DFT results

Si(100)-(2×1), with one H on each dimer atom, reaction Si-H* + B(OiPr)3 → Si-B(OiPr)2* + iPrOH (ligand exchange on a hydrogen-ended surface), 1.18 nm² cell | r²SCAN+rVV10 | zero-point correction to the activation barrier (from the adsorbed state) 0.01 eV | zero-point correction to the transition-state energy (relative to the separated reactants) 0.01 eV | zero-point correction to the adsorption energy before reaction 0.00 eV | zero-point correction to the reaction energy (from the separated reactants to the separated products) 0.05 eV
γ-InSe (space group R3m), interstitial Co | HSE06 (remark: a lower state may be missing; a further charge may be stable; this method missed its lab check) | lowest stable charge 0.00 e